r2SCAN+rVV10 gives chalcopyrite CuBS2 a cell volume per atom of 13.9 Å^3/atom.
DFT-r2SCAN gives AlNi2O4 in Fd-3m, no. 227 a cell volume per atom of 9.5 Å^3/atom.
rev-vdW-DF2 gives In2IrSr in Cmcm, no. 63 a cell volume per atom of 24.0 Å^3/atom.
r2SCAN+U predicts that La4Zn3O9 in Cc has a cell volume per atom of 13.9 Å^3/atom.
r2SCAN+rVV10 predicts that Bi4Sn3Th8Sr4Sb5 in P63mc, no. 186 has a cell volume per atom of 35.1 Å^3/atom.
DFT-r2SCAN predicts that NaZr7Al6C10Bi2 in P-3m1 has a cell volume per atom of 14.2 Å^3/atom.
DFT-HSE06 predicts that CrGaO4 in Cmcm, no. 63 has a cell volume per atom of 11.2 Å^3/atom.
DFT-r2SCAN gives HfTa2Co2CuInSnGe in P3m1 a cell volume per atom of 17.2 Å^3/atom.
DFT-r2SCAN predicts that Ba3V6O19 in P1, no. 1 has a cell volume per atom of 15.3 Å^3/atom.
r2SCAN+rVV10 gives PtSb2P6O22 in R-3, no. 148 a cell volume per atom of 12.6 Å^3/atom.
DFT-r2SCAN gives LiSiSe2 in P-1, no. 2 a cell volume per atom of 25.0 Å^3/atom.
DFT-r2SCAN gives Al10Mg3Gd12Si6O48 in R-3, no. 148 a cell volume per atom of 11.3 Å^3/atom.
DFT-PBEsol gives Ga2Ti3B4 in P-6m2, no. 187 a cell volume per atom of 11.4 Å^3/atom.
r2SCAN+rVV10 predicts that spinel Ga2ZnO4 has a cell volume per atom of 10.2 Å^3/atom.
DFT-r2SCAN gives PbCd2Ti10B16 in P3m1, no. 156 a cell volume per atom of 10.6 Å^3/atom.
DFT-r2SCAN gives Li2Y3CoC3 in P42/mmc a cell volume per atom of 15.9 Å^3/atom.